DFT results

DFT (PBEsol) gives SrCa3Ag (space group Pm-3m) a compression modulus of 22 GPa.
DFT (PBEsol) predicts that BaRhCu2 (space group R3m) has a compression modulus of 69 GPa.
DFT (PBEsol) gives GaZnRh4Sc2 (space group P4/mmm, No. 123) a compression modulus of 179 GPa.
SevenNet-l3i5 (machine-learned potential) gives AgYCa2Se4 (space group P2/m, No. 10) a compression modulus of 53 GPa.
DFT (PBEsol) predicts that RhRbCs2Cl6 (space group Fm-3m, No. 225) has a compression modulus of 21 GPa.
MACE-MPA-0 (machine-learned potential) predicts that Mg2RuGa (space group P63/mmc) has a compression modulus of 75 GPa.
MACE-MPA-0 (machine-learned potential) predicts that Ni3MgS4 (space group P-43m, No. 215) has a compression modulus of 40 GPa.
DFT (PBEsol) gives strontium carbonate (space group R3m, No. 160) a compression modulus of 56 GPa. In experiments on SrCO3 (strontianite, Pnma), the bulk modulus is 58 GPa (diamond-anvil direct volume measurement).
PET-MAD-S 1.6 (machine-learned potential) predicts that Sn4SSe2Te (space group P2/m, No. 10) has a compression modulus of 47 GPa.
DFT (PBEsol) gives PdCuY2 (space group Fm-3m, No. 225) a compression modulus of 89 GPa.
DFT (PBEsol) gives B5N4As (space group I-4m2) a compression modulus of 301 GPa.
PET-OMat-S (machine-learned potential) gives BiCoSe (space group Pmn21, No. 31) a compression modulus of 94 GPa.